Computed values

| Formula | Symmetry | Case | Method | Result |
|---|---|---|---|---|
| CaAu2 | Imma | constrained to the CaZn2 lattice | DFT-r2SCAN | electronic density of states near the Fermi level (within about 0.2 eV) 0.326 states/eV per atom; polarization-averaged intraband plasma energy 5.383 eV; ρ0λ averaged over transport directions 15.03 10⁻¹⁶ Ω m² |
| Ti2MoRu | P4/mmm | - | DFT-r2SCAN | electronic density of states near the Fermi level (within about 0.2 eV) 0.779 states/eV per atom; avg. Fermi velocity vF 4.983 10⁵ m/s |
| Ca2Co3Au | R-3m | -1% biaxial strain in the (10-10) plane | r2SCAN+rVV10 | electronic density of states near the Fermi level (within about 0.2 eV) 0.611 states/eV per atom; spin polarization near EF -60.08 %; maximum local spin moment 1.676 μB |
| SrCaAu2 | Fm-3m | - | DFT-r2SCAN | electronic density of states near the Fermi level (within about 0.2 eV) 0.673 states/eV per atom; avg. Fermi velocity vF 6.716 10⁵ m/s; polarization-averaged intraband plasma energy 6.086 eV; ρ0λ averaged over transport directions 10.56 10⁻¹⁶ Ω m² |
| Ta2CuCS2 | P3m1 | - | DFT-PBEsol | electronic density of states near the Fermi level (within about 0.2 eV) 0.227 states/eV per atom; GH 78.73 GPa; E_VRH 206.0 GPa; c11 277.0 GPa; c12 99.58 GPa; c13 137.4 GPa |
| AgCuAl | P-6m2 | - | DFT (LDA) | electronic density of states near the Fermi level (within about 0.2 eV) 0.202 states/eV per atom; avg. Fermi velocity vF 11.34 10⁵ m/s |
| ordered Sn0.3Si0.7 | I-4m2 | at a pressure of 1.5 GPa | DFT (LDA) | electronic density of states near the Fermi level (within about 0.2 eV) 0.148 states/eV per atom |
| Zr3Se4Te2 | P3m1 | - | optB88-vdW | electronic density of states near the Fermi level (within about 0.2 eV) 0.229 states/eV per atom |
| Y4Pt3Pd | P4/mmm | - | DFT-r2SCAN | electronic density of states near the Fermi level (within about 0.2 eV) 0.532 states/eV per atom |
| NbRuCu | P6_3/mmc | - | DFT-HSE06 | electronic density of states near the Fermi level (within about 0.2 eV) 0.494 states/eV per atom |
| SrCaIr4Ge4 | Cmmm | +1.5% (001) biaxial strain | DFT-HSE06 | electronic density of states near the Fermi level (within about 0.2 eV) 0.212 states/eV per atom; elastic strain energy 6.460 meV atom⁻¹; average in-plane normal stress (+ tensile, − compressive) 3.640 GPa |
| Ta5Mo3 | Im-3m | - | DFT-r2SCAN | electronic density of states near the Fermi level (within about 0.2 eV) 0.965 states/eV per atom |